{"formula": "RaO", "sg": "Fm-3m", "case": "(110) surface, 4.0 Å film", "xc": "N12-SX", "remark": "doubtful: it includes the strain energy of another functional's geometry", "specific surface energy [J/m2]": 0.39}
{"formula": "Fr2HgF2Cl2", "sg": "#139", "case": "(100)-oriented surface, film 9.9 angstroms in thickness", "xc": "HSE06", "specific surface energy [J/m2]": 0.15}
{"formula": "intermetallic TiMo3", "sg": "#71", "case": "(010)-oriented surface, film 8.8 angstroms in thickness", "xc": "LDA", "remark": "doubtful: it includes the strain energy of another functional's geometry", "specific surface energy [J/m2]": 3.10}
{"formula": "intermetallic Ti4Fe", "sg": "#87", "case": "(100)-oriented surface, film 10.6 angstroms in thickness", "xc": "r2SCAN", "specific surface energy [J/m2]": 2.44}
{"formula": "Mg2Pd2Ga3", "sg": "C2/m", "case": "(001) surface, 6.2 Å film", "xc": "MS-PBEl", "remark": "doubtful: it includes the strain energy of another functional's geometry", "specific surface energy [J/m2]": 1.37}
{"formula": "hafnium titanium nickel silicide (HfTiNiSi2)", "sg": "#119", "case": "(100)-oriented surface, film 5.7 angstroms in thickness", "xc": "GAM", "remark": "doubtful: it includes the strain energy of another functional's geometry", "specific surface energy [J/m2]": 1.99}
{"formula": "Ba2Pb", "sg": "Pnma", "case": "(001) surface, 10.6 Å film", "xc": "rev-vdW-DF2", "remark": "doubtful: it includes the strain energy of another functional's geometry", "specific surface energy [J/m2]": 0.63}
{"formula": "BeHg5Te6", "sg": "Cm", "case": "(010) surface, 20.2 Å film", "xc": "SevenNet-l3i5+D3(BJ) (machine-learned potential)", "specific surface energy [J/m2]": 0.26}